Simulation summary

Formula, Symmetry, Case, Theory, Mean density of states in a window of roughly ±0.4 eV centred on E_F [states/eV per atom]
Ni4SnBiSb2, Pmm2, 1 + 1 superlattice, MVS, 0.498
SrNiRuSi2, I-4m2, -, r2SCAN meta-GGA, 0.396
RuBi, #62, -, BLYP, 0.929
Ta4FeCo, I422, -, LDA (VWN), 1.053